When AlBN2 in R3m is calculated with PET-MAD-S 1.6 (machine-learned potential), the V/N is 8 Å³ per atom. We ran MACE-MPA-0 (machine-learned potential) on ordered GaSb0.75P0.25 in P-43m and found that its V/N is 27 Å³ per atom.